Computed values

formula	symmetry	system	theory	remark	result
ZrAuGe2	P4/nmm	-	rev-vdW-DF2	without LO-TO splitting	highest zone-center phonon frequency 207 cm-1
TaRhCoCu	F-43m	-	HISS	-	lowest optical phonon at the zone centre (negative if imaginary) 176.3 cm⁻¹
Ba$_3$Zr$_2$PbO$_9$	P$\bar{3}$m1	-2.25% biaxial strain in the (0001) plane, other dimensions held	TASK	-	calculated smallest direct gap 4.526 eV
MgScGa$_6$	P4/mmm	-	MACE-MPA-0 (machine-learned potential)	-	shear modulus (Hill average) 20.65 GPa; Young's modulus (Hill average) 55.91 GPa; elastic constant C11 95.23 GPa; elastic constant C12 46.49 GPa; elastic constant C13 49.20 GPa; elastic constant C33 92.22 GPa
In2Ge2Te7	Fd-3m	-	DFT (r2SCAN)	-	density 5.957 g/cm³; mean distance to the nearest neighbour 2.870 Å; lattice constant a 14.14 Å; mean distance from the Te site to its first shell of neighbours 2.864 Å
InAl$_4$N$_2$Sb$_3$	R3m	-	PET-OMat-S (machine-learned potential)	without LO-TO splitting	highest zone-center phonon frequency 673 cm-1
V$_3$MoRu$_2$	P4/mmm	-	PET-OMAD-S (machine-learned potential)	-	bulk modulus 240 GPa
CoNiCuSn$_2$	P3m1	on the lattice of CoNiCuAl2	hybrid DFT (HSE06)	-	calculated band gap 0.0 eV